hybrid DFT (HSE06) predicts that tetragonal Na6O5Pb (I4mm) has a calculated direct band gap of 2.74 eV, a calculated energy gap including spin-orbit interaction of 2.62 eV and a calculated E_g^dir (with SOC) of 2.77 eV.

hybrid DFT (HSE06) gives rhombohedral CaEuTe2 (R-3m) a calculated direct band gap of 1.72 eV.

hybrid DFT (HSE06) predicts that trigonal BiIrO6Sc (P-31c) has a calculated direct band gap of 0.65 eV.

hybrid DFT (HSE06) gives orthorhombic Am2(CO3)2(C2O4)·2H2O (Amm2) a calculated direct band gap of 3.43 eV.

r2SCAN+U predicts that orthorhombic CeCl8Cu2Tl (Cmmm) has a calculated direct band gap of 0.44 eV and a calculated energy gap including spin-orbit interaction of 0.42 eV.

hybrid DFT (HSE06) gives CsRb2AsS4 (I-42m) a calculated direct band gap of 3.31 eV and a calculated energy gap including spin-orbit interaction of 3.27 eV.

DFT (r2SCAN) gives tetragonal BCsH4 (P42/nmc) a calculated direct band gap of 6.10 eV.

hybrid DFT (HSE06) gives orthorhombic Br3GaTl2 (Immm) a calculated direct band gap of 2.36 eV, a calculated energy gap including spin-orbit interaction of 2.19 eV and a calculated E_g^dir (with SOC) of 2.19 eV.

hybrid DFT (HSE06) predicts that monoclinic Cu2Hf3In2Se8 (C2/m) has a calculated direct band gap of 1.32 eV, a calculated energy gap including spin-orbit interaction of 1.17 eV and a calculated E_g^dir (with SOC) of 1.26 eV.

GW (G₀W₀@r2SCAN) gives triclinic B2O16PdS4 (P-1) a calculated direct band gap of 4.82 eV, a Z_VBM of 0.78, a quasi-particle pole strength at the conduction band bottom of 0.78, a calculated energy gap including spin-orbit interaction of 4.79 eV and a calculated E_g^dir (with SOC) of 4.79 eV.

hybrid DFT (HSE06) predicts that orthorhombic BeF4Pb (Pnma) has a calculated direct band gap of 6.72 eV, a calculated energy gap including spin-orbit interaction of 6.28 eV and a calculated E_g^dir (with SOC) of 6.28 eV.

hybrid DFT (HSE06) gives monoclinic BaCmCl5 (C2/c) a calculated direct band gap of 5.41 eV and a calculated energy gap including spin-orbit interaction of 5.16 eV.